Computed values

| crystal | system | functional | remark | average net atomic charge (Bader) per Ge atom bonded to it before the recoil is applied [e] |
|---|---|---|---|---|
| Ge(111), with one H on each top Ge atom | recoil ejection of H from the surface, kick along the outward normal to the H atom, which has 1 H-Ge bond to the surface and is outermost, 1.25 nm² cell at 0 K | r2SCAN meta-GGA | Bader's method divides the host's own bonds unreliably | 0.28 |